Simulation summary

| compound | symmetry | case | functional | remark | result |
|---|---|---|---|---|---|
| interstitial H in amorphous In-Si-O with an In/Si atomic ratio of 5/1 | - | 155-atom sample no. 1 | DD-PBE0 | a learned potential made the glass; not checked against measurements | transition level below conduction band (+1/-1, between each charge's most stable site, counting only the hydride at -1) -0.49 eV; transition level below conduction band (+1/-1, between each charge's most stable site) -0.30 eV |
| interstitial O in amorphous In-Ga-Zn oxide (In:Ga:Zn = 4:1:1) | - | at a site where it rests at charge 0 as a peroxide ion, with O bonded to In at 2.15 Å, In at 2.37 Å, and O bonded to In at 2.15 Å, In at 2.28 Å, In at 2.38 Å | HISS | a learned potential made the glass; not checked against measurements, and a related check on crystals missed; one site in one model; includes a lasting rearrangement of the glass | transition level below conduction band (0/-2) 1.23 eV; transition level above valence band (0/-2) 1.86 eV |
| F_O in amorphous Ga-Zn oxide (Ga:Zn = 1:1) | - | at an O site originally bonded to Ga at 1.85 Å, Ga at 1.89 Å, Zn at 2.12 Å, Zn at 2.25 Å | DD-PBE0 | a learned potential made the glass; not checked against measurements; one site in one model | transition level below conduction band (+1/-1) 0.29 eV |
| an interstitial O2 molecule in amorphous In-Ga-Zn oxide (In:Ga:Zn = 2:1:3) | - | at a site beside a void where it rests at charge 0 as a triplet O2 molecule, with O bonded to no metal, and O bonded to Zn at 2.39 Å | r²SCAN | a learned potential made the glass; not checked against measurements, and a related check on crystals missed; one site in one model; includes a lasting rearrangement of the glass | transition level below conduction band (0/-2) 0.43 eV; transition level below conduction band (0/-1) 0.43 eV; transition level below conduction band (-1/-2) 0.42 eV |
| c-BN | - | Mo at an interstitial site (Mo_i) | HSE06 | a lower state may be missing; not converged with the cell's size; less sure for a partly filled d or f shell; the host's gap may be too narrow; this method missed its lab check | transition level below conduction band (0/-2) 0.35 eV |
| F_O in amorphous In-Zn oxide (In:Zn = 1:5) | - | mean over sites | HISS | a learned potential made the glass; not checked against measurements; some of its traps are shallow in r2SCAN, and may ionise in a larger cell | transition level below conduction band (+1/-1) -0.75 eV |
| one N atom replacing one O atom in amorphous In-Ga-Zn oxide (In:Ga:Zn atomic ratio 2:3:1) | - | at an O site originally bonded to Ga at 1.98 Å, In at 2.14 Å, In at 2.20 Å, In at 2.28 Å | HSE06 | a learned potential made the glass; not checked against measurements, and a related check on crystals missed; the RPA puts such levels lower in energy; one site in one model | transition level below conduction band (+1/-1) 0.51 eV |
| an interstitial O2 molecule in amorphous Ga-Zn oxide (Ga:Zn = 1:2) | - | mean over sites beside voids | HSE06 | a learned potential made the glass; not checked against measurements, and a related check on crystals missed | transition level below conduction band (0/-2) 0.70 eV; transition level below conduction band (0/-1) 0.74 eV; transition level below conduction band (-1/-2) 0.67 eV |
| oxygen vacancy (V_O) in amorphous indium tungsten oxide with In:W = 5:1 | - | mean over sites | HISS | a learned potential made the glass; not checked against measurements; single trapped electrons weren't searched, and may be lower in hybrids; leaves out sites that trap nothing; at some sites another trap is over 1 eV lower | transition level below conduction band (+2/0) 0.23 eV; transition level below conduction band (+2/0, after any downhill hop at each charge) 0.06 eV; transition level below conduction band (+2/0, with both charges kept at one site) 0.56 eV |
| Aurivillius-phase Ta2Bi2SrO9 | Cmc2_1 | H at an interstitial site (H_i) | DD-RSH-CAM | a lower state may be missing; a charge may not be stable; this method missed its lab check | transition level below conduction band (+1/-1) 0.10 eV |
| O_i in a-In-Ga-Zn-O (In:Ga:Zn = 3:2:1) | - | at a site where it rests at charge 0 as a peroxide ion, with O bonded to Ga at 1.89 Å, Ga at 2.06 Å, and O bonded to Ga at 2.08 Å, In at 2.15 Å, In at 2.34 Å | HISS | a learned potential made the glass; not checked against measurements, and a related check on crystals missed; one site in one model | transition level below conduction band (0/-2) 1.34 eV |
| interstitial H in amorphous Sn-Zn-O with an Sn/Zn atomic ratio of 1/2 | - | mean over samples | DD-PBE0 | a learned potential made the glass; not checked against measurements; some of its traps are shallow in r2SCAN, and may ionise in a larger cell | transition level below conduction band (+1/-1, between each charge's most stable site) -0.01 eV |
| interstitial H in amorphous In-La-O with an In/La atomic ratio of 5/1 | - | mean over sites | HSE06 (relaxed in HSE06) | a learned potential made the glass; not checked against measurements; the RPA puts such levels lower in energy | transition level below conduction band (+1/-1, counting only the hydride at -1) -0.95 eV |
| H_i in a-In-Ga-Mg-O (In:Ga:Mg = 1:1:1) | - | 154-atom sample no. 2 | HSE06 | a learned potential made the glass; not checked against measurements; the RPA puts such levels lower in energy | transition level below conduction band (+1/-1, between each charge's most stable site, counting only the hydride at -1) -0.49 eV; transition level below conduction band (+1/-1, between each charge's most stable site) -0.17 eV |
| interstitial O in non-crystalline InGaZnO4 | - | at a site where it rests at charge 0 as a peroxide ion, with O bonded to Ga at 1.95 Å, Ga at 2.16 Å, and O bonded to Zn at 1.99 Å, Ga at 2.03 Å | HSE06 | a learned potential made the glass; not checked against measurements, and a related check on crystals missed; a single hole may be bound too weakly; one site in one model; includes a lasting rearrangement of the glass | transition level below conduction band (-1/-2) 1.42 eV; transition level above valence band (-1/-2) 1.23 eV |
| self-trapped holes (a peroxide at charge +2) in amorphous Ga-Zn oxide (Ga:Zn = 1:5) | - | on atoms within a few Å of an O site at the top of the valence band, originally bonded to Zn at 1.90 Å, Zn at 1.98 Å, Zn at 1.98 Å, Zn at 2.01 Å | HSE06 | a learned potential made the glass; not checked against measurements, and a related check on crystals missed; one site in one model | transition level below conduction band (+2/0) 1.72 eV; transition level above valence band (+2/0) 0.82 eV |
| an O vacancy in amorphous In-Nb oxide (In:Nb = 5:1) | - | mean over sites | HSE06 | a learned potential made the glass; not checked against measurements; the RPA puts such levels lower in energy; single trapped electrons weren't searched, and may be lower in hybrids; at some sites another trap is over 1 eV lower | transition level below conduction band (+2/0, with both charges kept at one site) -0.15 eV |
| interstitial O in amorphous In-Ga-O with an In/Ga atomic ratio of 1/5 | - | at a site where it rests at charge 0 as a peroxide ion, with O bonded to Ga at 1.87 Å, Ga at 2.12 Å, and O bonded to Ga at 1.89 Å | HSE06 | a learned potential made the glass; not checked against measurements, and a related check on crystals missed; the RPA puts such levels lower in energy; one site in one model; includes a lasting rearrangement of the glass | transition level below conduction band (0/-2) 1.57 eV |
| one N atom replacing one O atom in amorphous In-Ga-Zn oxide (In:Ga:Zn atomic ratio 1:2:1) | - | at an O site originally bonded to Ga at 1.82 Å, Ga at 1.87 Å, In at 2.08 Å | HISS | a learned potential made the glass; not checked against measurements, and a related check on crystals missed; one site in one model; includes a lasting rearrangement of the glass | transition level below conduction band (+1/-1) 1.32 eV; transition level above valence band (+1/-1) 2.36 eV |
| 3R-MoS2 | R3m | Cl atom occupying a S lattice site (ClS), on the 3a site with 3 Mo neighbours at a mean 2.40 Å | HSE06 | a charge may not be stable; this method missed its lab check | transition level below conduction band (0/-1) 0.01 eV |
| sinoite (Si2ON2) | - | Sn atom occupying a Si lattice site (SnSi) | DD-RSH-CAM | a charge may not be stable; the carriers may be the host's own; the host's gap may be too wide | transition level below conduction band (-2/-4) 0.27 eV |
| interstitial H in amorphous In-Sn-Zn oxide (In:Sn:Zn = 4:1:1) | - | 150-atom sample no. 4 | r²SCAN | a learned potential made the glass; not checked against measurements; the RPA puts such levels lower in energy; the trap may ionise in a larger cell | transition level below conduction band (+1/-1, between each charge's most stable site) -1.14 eV |
| interstitial H in amorphous In-Sn-O with an In/Sn atomic ratio of 1/1 | - | mean over sites | HISS | a learned potential made the glass; not checked against measurements | transition level below conduction band (+1/-1, counting only the hydride at -1) -1.13 eV |
| interstitial O in amorphous In-Ga-Zn oxide (In:Ga:Zn = 2:1:2) | - | at a site where it rests at charge 0 as a peroxide ion, with O bonded to Ga at 1.88 Å, In at 2.24 Å, and O bonded to In at 2.19 Å, In at 2.24 Å | r²SCAN | a learned potential made the glass; not checked against measurements, and a related check on crystals missed; the RPA puts such levels lower in energy; one site in one model; includes a lasting rearrangement of the glass | transition level below conduction band (0/-2) 0.71 eV |